Calculated properties

| crystal | symmetry | system | functional | result |
|---|---|---|---|---|
| Zn3CdS4 | No. 156 | under biaxial strain of +0.75% in the (10-10) plane | DFT (LDA) | volume 20 Å³/atom |
| In2PSb | No. 156 | -3.6% equibiaxial strain in (10-10), other strain components zero | DFT-PBEsol | mean distance to the nearest neighbour 2.553 Å; shortest distance from In to its first shell of neighbours 2.488 Å; longest distance from In to its first shell of neighbours 2.734 Å |
| FeMnGe2 | No. 4 | uniaxially strained by -0.8% along [100] | DFT (LDA) | net magnetic moment 0.7 μB/atom |
| CrLi4F7 | No. 216 | - | PBE+U | formation energy -3.2 eV/atom |
| Ga6PAs5 | No. 156 | under biaxial strain of -1.2% in the (10-10) plane | PBE0@PBE | calculated smallest direct gap 1.929 eV |
| Pd3PtGe2Ga2 | No. 6 | - | DFT-PBEsol | density 10.62 g/cm³; mean distance to the nearest neighbour 2.492 Å; lattice constant a 5.761 Å; lattice constant b 3.413 Å; lattice constant c 6.358 Å; β of the conventional cell 90.05 ° |
| SnSi5C6 | No. 156 | - | PET-MAD-S 1.6 (machine-learned potential) | lowest optical phonon at the zone centre (negative if imaginary) 92.36 cm⁻¹ |
| titanium dioxide(B) | - | at 4 GPa | DFT-PBE | longest distance from O to its first shell of neighbours 2.136 Å; change in volume -2.117 % |